Computed values

Crystal & Space group & Theory & Remark & Mixing energy relative to CrNi3 and WNi3 in the Pm-3m structure [meV per atom] \\
\hline
CrW2Ni9 & P-3m1 & OFR2 & doubtful: it includes the strain energy of another functional's geometry & -51.41 \\